DFT results

orthorhombic Bi3AsSe3O4 (Amm2)
functional: SevenNet-l3i5 (machine-learned potential)
remark: doubtful: the cell and its end members may not have kept one structure
energy of mixing from Bi4Se3O4 and As4Se3O4 in the Amm2 structure: -1.806 meV/atom